Simulation summary

According to r²SCAN, VFe2Pt6 (Fmmm) has a Fermi-level DOS including spin-orbit effects of 0.58 per eV per atom and an E_coh with spin-orbit coupling of 5.38 eV atom⁻¹.

According to r2SCAN+SOC, C15 YFe2 (Fd-3m) has an Y orbital moment for magnetization along the a axis of -0.006 μ_B and a Fe orbital moment for magnetization along the a axis of 0.038 μ_B.

According to HSE, C2H2KN9 (P21/c) has a theoretical bandgap energy of 4.87 eV.

At the r²SCAN level, RhPd2Ag (R-3m) shows a local magnetic moment on Rh of 1.18 μ_B and a local magnetic moment on Pd of 0.33 μ_B.

At the r2SCAN+rVV10 level, Sr3SnBi3 (Pnma) shows a Fermi-level DOS including spin-orbit effects of 0.12 per eV per atom.

At the r²SCAN level, Ba2SrIn2 (P-3m1) shows a Vzz(Ba) of -4.76 ×10²¹ V/m², a Ba-site field-gradient asymmetry parameter of 0.00, a magnitude of the Ba quadrupole coupling constant of 27.1 MHz, a highest nuclear quadrupole resonance frequency of barium of 13.6 MHz, a Vzz(Sr) of 6.26 ×10²¹ V/m² and a Sr-site field-gradient asymmetry parameter of 0.00.

At the r²SCAN level, Mg2AlO2(BO3) (Pbam) shows a shear modulus G of 102 GPa, a Young's modulus E of 259 GPa, a negative ratio of transverse to axial strain of 0.26, a mass density of 3.44 g/cm^3, a bulk modulus B of 181 GPa and a universal anisotropy index A^U of 1.1.

According to r²SCAN, NaGaP2S6 (Fdd2) has a formation energy from the elements of -0.63 eV atom⁻¹.

According to r2SCAN+rVV10, PbIn2UCl8 (P2/m) has an electron effective mass along [101] of 7.6 m₀ and an electron effective mass along b of 29 m₀.

According to r2SCAN shifted to the HSE06 gap+SOC, PaOSI (R3m) has an ordinary refractive index at 589 nm of 3.30 and an index of refraction along c at a wavelength of 589 nm of 3.09.

According to r²SCAN, YNiSb (P63mc) has an interband imaginary permittivity ε″ at 0.5 eV of 13, an interband imaginary permittivity ε″ at 0.75 eV of 12, an interband imaginary permittivity ε″ at 1 eV of 9.6, an interband imaginary permittivity ε″ at 1.25 eV of 9.8, an interband imaginary permittivity ε″ at 1.5 eV of 9.8 and an interband imaginary permittivity ε″ at 2 eV of 32.

At the r²SCAN level, Ca2Pt7AlSi3 (I-4m2) shows an absorption cross section per unit volume of a small sphere in water from 400 to 700 nm of 16 μm²/μm³ and an absorption cross section per unit volume of a small sphere in water from 700 to 1350 nm of 4.1 μm²/μm³.

At the r²SCAN level, NiTiVS4 (Imma) shows a Ni 3d contribution to N(EF) in states per eV per Ni atom of 0.88, a Ti 3d contribution to N(EF) in states per eV per Ti atom of 0.30, a V 3d contribution to N(EF) in states per eV per V atom of 0.65 and a S 3p contribution to N(EF) in states per eV per S atom of 0.094.

According to r²SCAN, BaSc4S6 (Cmcm) has an absorption cross section per unit volume of a small sphere in water from 400 to 700 nm of 5.9 μm²/μm³ and an absorption cross section per unit volume of a small sphere in water from 700 to 1350 nm of 19 μm²/μm³.

At the r2SCAN+SOC level, CaMg30ZnO32 (P4/mmm) shows a hole-band spin splitting of 0.00 meV, a valence-band linear Rashba/Dresselhaus spin-splitting coefficient of 0.00 eV Å, a spin-orbit-induced spin splitting in the conduction band of 0.00 meV and a conduction band spin splitting parameter αc of 0.00 eV Å.

At the r²SCAN level, CeNpN3 (Pnma) shows an average atomic basin volume of cerium from Bader analysis of 17.8 Å3, an average atomic basin volume of neptunium from Bader analysis of 14.7 Å3 and an average atomic basin volume of nitrogen from Bader analysis of 13.4 Å3.

At the HSE level, K3SmAc2Te6 (C2/m) (remark: 4f levels left out) shows a theoretical minimum direct energy gap of 2.42 eV, a theoretical Eg^SOC of 2.00 eV and a theoretical lowest direct bandgap including spin-orbit interaction of 2.15 eV.

At the r²SCAN level, ScHfFe2 (Fm-3m) shows a color coordinate L* of 79, an a* (CIELAB colour) of 2, a yellowness (b*) of 11 and a colour coordinate C* (CIELAB) of 11.

According to r²SCAN, MoRu2 (C2/m) has a 11 component of the elastic stiffness tensor in Voigt notation of 523 GPa, a 12 component of the elastic stiffness tensor in Voigt notation of 187 GPa, a 13 component of the elastic stiffness tensor in Voigt notation of 203 GPa, a 22 component of the elastic stiffness tensor in Voigt notation of 525 GPa, a 23 component of the elastic stiffness tensor in Voigt notation of 204 GPa and a 33 component of the elastic stiffness tensor in Voigt notation of 519 GPa.

According to r²SCAN, Hf3Ru4Zn (P4/mmm) (remark: metallic, and in good metals electrons carry most of the heat) has a bulk/shear modulus ratio of 2.05, a longitudinal wave velocity of 5.11 km s⁻¹, a transverse sound velocity of 2.78 km s⁻¹, a mean sound speed of 3.10 km s⁻¹, a Debye temperature of 367 K and a theoretical minimum κL of 0.94 W/m-K.

At the r²SCAN level, YbPd(CO3)2 (P-1) shows a 5d-projected electron count per Yb site in the occupied bands of 1.0, an occupied Yb 5d band centre relative to EF of -6.43 eV, a 4f-projected electron count per Yb site in the occupied bands of 13.4, an occupied Yb 4f band centre relative to EF of -1.37 eV, a 4d-projected electron count per Pd site in the occupied bands of 8.9 and an occupied Pd 4d band centre relative to EF of -1.59 eV.

According to r2SCAN+rVV10, ordered GeSe1.5S0.5 (Cm) has a shortest Ge–S bond length of 2.24 Å and a shortest Ge–Se bond length of 2.36 Å.

At the r²SCAN level, Zr3Co2Rh (P4/mmm) shows an interband imaginary permittivity ε″ at 0.5 eV of 63, an interband imaginary permittivity ε″ at 0.75 eV of 43, an interband imaginary permittivity ε″ at 1 eV of 27, an interband imaginary permittivity ε″ at 1.25 eV of 18, an interband imaginary permittivity ε″ at 1.5 eV of 17 and an interband imaginary permittivity ε″ at 2 eV of 16.

According to r2SCAN+rVV10, La6Ge2Te3Se (C2/m) has a density of states at the Fermi level of 0.37 per eV per atom.

According to r²SCAN, Li2LaYSe4 (P2/m) has a conduction-band density-of-states effective mass of 0.70 m₀, an effective DOS Nc (T = 300 K) of 1.5e+19 per cm³, a gap to the next-higher conduction band of 0.09 eV, a valence-band hole effective mass of 0.90 m₀, a hole DOS mass mdh of 2.3 m₀ and a 300 K effective density of valence-band states NV of 9e+19 per cm³.

According to r²SCAN, BaCu(CO3)2 (P-1) has an electron effective mass at 8° from the a axis of 5.8 m₀ and an electron effective mass me* at 18° from the (001) normal of 38 m₀.

According to r²SCAN, Ti2RuPt (Cmcm) has a color coordinate L* of 77, an a* (CIELAB colour) of 2, a yellowness (b*) of -1 and a colour coordinate C* (CIELAB) of 2.

According to r²SCAN, Y2MnS4 (Fd-3m) has a shear modulus G of 26.7 GPa, a Young's modulus E of 70.8 GPa, a negative ratio of transverse to axial strain of 0.32, a mass density of 3.52 g/cm^3, a bulk modulus B of 67.1 GPa and a universal anisotropy index A^U of 0.23. In experiments on Y2MnS4 (orthorhombic, Cmcm), the density is 3.94 g/cm³.

According to r²SCAN, YCuSn2 (P4/nmm) has a color coordinate L* of 75, an a* (CIELAB colour) of 13, a yellowness (b*) of 2 and a colour coordinate C* (CIELAB) of 13.

According to r²SCAN, Sc2HfAg (P4/mmm) has a magnitude of the Hf quadrupole coupling constant of 433 MHz, a highest nuclear quadrupole resonance frequency of hafnium of 92.9 MHz, a Vzz(Ag) of -5.04 ×10²¹ V/m² and an Ag-site field-gradient asymmetry parameter of 0.00.

According to r2SCAN+rVV10, Na4ScPa3Se8 (R-3m) has an absolute value of the spin moment μS at the Sc site (SOC included) of 0.20 μ_B and an absolute value of the spin moment μS at the Pa site (SOC included) of 1.20 μ_B.

At the r²SCAN level, Sc8Co2Sn (C2/m) shows a largest on-site spin moment (sphere-integrated) of 0.82 μ_B.